{"formula": "In3GaAlAs2Sb3", "sg": "Cm", "xc": "MACE-MPA-0+D3(BJ) (machine-learned potential)", "bulk modulus [GPa]": 52}
{"formula": "ZrNb2Al", "sg": "P4/mmm", "xc": "PBEsol", "bulk modulus [GPa]": 133}